LiHg2AlSe4 in I-4 (+2% biaxial strain in the (110) plane) was studied in PBEsol (remark: doubtful), where its direction-averaged optical dielectric constant equals 8.062 and its orientationally averaged refractive index in the long-wavelength limit equals 2.839.
MgCd<sub>2</sub>S<sub>2</sub>Te in Imm2 was studied in PBEsol (remark: doubtful), where its direction-averaged optical dielectric constant equals 6.238 and its orientationally averaged refractive index in the long-wavelength limit equals 2.498.
Zn<sub>4</sub>SSe<sub>2</sub>Te in P-4m2 was studied in GAM (remark: doubtful), where its direction-averaged optical dielectric constant equals 7.091 and its orientationally averaged refractive index in the long-wavelength limit equals 2.663.
Within r2SCAN+D3(BJ)-ATM, SrCaCdTeO<sub>6</sub> in Cm (on the lattice of SrCaMgTeO6) is found to have a direction-averaged optical dielectric constant of 3.764 and an orientationally averaged refractive index in the long-wavelength limit of 1.940.
Mg<sub>2</sub>Zn<sub>2</sub>S<sub>3</sub>Se in P3m1 was studied in SOGGA, where its direction-averaged optical dielectric constant equals 5.332, its orientationally averaged refractive index in the long-wavelength limit equals 2.309 and its signed birefringence (n<sub>ε</sub> − n<sub>ω</sub>) equals -0.042.
Rb2Po in I4/mmm was studied in r2SCAN+D3(BJ)-ATM, where its direction-averaged optical dielectric constant equals 3.505 and its orientationally averaged refractive index in the long-wavelength limit equals 1.872.
Ruddlesden-Popper Ba<sub>2</sub>ZrO<sub>4</sub> was studied in LDA, where its direction-averaged optical dielectric constant equals 4.530, its orientationally averaged refractive index in the long-wavelength limit equals 2.128 and its signed birefringence (n<sub>ε</sub> − n<sub>ω</sub>) equals 0.029.
Within PBEsol, Mg<sub>2</sub>Cd<sub>2</sub>S<sub>3</sub>Se in Cm is found to have a direction-averaged optical dielectric constant of 5.230 and an orientationally averaged refractive index in the long-wavelength limit of 2.287.